{"compound": "[Zn(C6H5O)(H2O)5]+ in aqueous media", "system": "octahedral, singlet, ligand bound by 1 phenolic O; ligand, in any protonation state: phenolate", "method": "ωB97M-V/SMD//B3LYP-D4 with no outer waters", "HOMO eigenvalue [eV]": -8.077, "orbital energy of the possibly diffuse LUMO [eV]": 0.399, "solvation energy ΔE_solv in implicit solvent [kJ/mol]": -338.2, "μ (center-of-mass origin) [D]": 13.82}
{"compound": "[Ti(CH3O3S)(OH)3(H2O)2] in aqueous solution", "system": "distorted octahedral, singlet, ligand bound by 1 sulfuryl O; ligand, in any protonation state: methanesulfonate", "method": "ωB97M-V/SMD//B3LYP-D4 with no outer waters", "HOMO eigenvalue [eV]": -10.680, "orbital energy of the possibly diffuse LUMO [eV]": 0.366, "solvation energy ΔE_solv in implicit solvent [kJ/mol]": -135.5, "electric dipole moment [D]": 9.83}
{"compound": "[CrO3(O2)]²⁻(aq)", "system": "tetrahedral, singlet, ligand bound by 1 O; ligand, in any protonation state: peroxide", "method": "ωB97M-V/SMD//B3LYP-D4 with no outer waters", "HOMO eigenvalue [eV]": -8.229, "orbital energy of the possibly diffuse LUMO [eV]": -0.068, "solvation energy ΔE_solv in implicit solvent [kJ/mol]": -925.2, "μ (center-of-mass origin) [D]": 4.93}
{"compound": "aqueous species B(HPO4)(OH)2⁻", "system": "trigonal planar, singlet, ligand bound by 1 phosphoryl O, protonated at phosphoryl O; ligand, in any protonation state: phosphate", "method": "ωB97M-V/SMD//B3LYP-D4 with no outer waters", "HOMO eigenvalue [eV]": -10.405, "orbital energy of the possibly diffuse LUMO [eV]": 0.678, "solvation energy ΔE_solv in implicit solvent [kJ/mol]": -283.6, "μ (center-of-mass origin) [D]": 6.91}